{"formula": "Al1 Cd1 In1 S4", "sg": "I-4", "xc": "r2SCAN+rVV10", "ρ [g/cm3]": 3.75, "energy relative to competing phases [meV atom⁻¹]": 25, "crystal binding energy relative to isolated atoms [eV/atom]": 3.82}